Calculated properties

r2SCAN gives Zn2(AsO4)(OH) (space group P-1, triclinic) a density of 4.59 g/cm³, an energy above competing phases of -16 meV/atom and a cohesive energy of 3.97 eV/atom. Measurements on it find a density of 4.595 g/cm³ (paradamite, calculated from X-ray cell).
revTPSS gives ScMoN2 (space group Pnma, orthorhombic) a density of 6.60 g/cm³ and a states at Fermi level of 0.07 per eV per atom.
r²SCAN+rVV10 gives NaScSnN2 (space group P63mc) a shear modulus of 35 GPa and a Young's modulus of 91 GPa.
r2SCAN gives Ba2CdO3 (space group Cmc21) a formation energy of -2.23 eV/atom.
r2SCAN gives Ni2Ir3Pt3 (space group P4/nmm, tetragonal) a bulk modulus of 282 GPa.
r2SCAN gives WMo2B3 (space group Cmcm, orthorhombic) a formation energy of -0.47 eV/atom.
G0W0 with spin-orbit coupling gives HfS2 (space group Fd-3m, cubic) a calculated band gap of 1.68 eV. In the lab, HfS2 (P-3m1) shows a band gap of 1.9 eV.
r²SCAN+rVV10 gives CrSnO4F2 (space group C2/m) a density of 4.19 g/cm³, an energy above competing phases of 72 meV/atom and a cohesive energy of 4.51 eV/atom.
r2SCAN gives Ca2HfO4 (space group P-62m) a magnetic moment of 0.00 μB/atom.
r2SCAN predicts that Mn2HfO6 (space group P-31m) has a volume of 10.2 Å³/atom.
r2SCAN predicts that V6Rh27Cd17Zn12Ge (space group Fmm2, orthorhombic) has a bulk modulus of 122 GPa.
r²SCAN+rVV10 gives the (001) surface of BiPtO (space group P4/nmm, tetragonal) a surface energy of 0.52 J/m2.